With PBEsol, we obtain for SrZrB4C4 (space group P4/m, tetragonal) an a-axis length of 5.350 Å and a c-axis lattice parameter of 3.492 Å.
With PBEsol, we obtain for a gallium-for-zinc substitution (Ga_{Zn}) (site 1 of 3) in Mg2CdZn3O6 (space group P3m1, trigonal) (Ga doping level: 8.33%) an a-axis length of 3.052 Å, a c-axis lattice parameter of 15.12 Å, an avg. dopant–NN distance (6 neighbors) of 2.049 Å and a relative change in volume per atom of 0.650 %.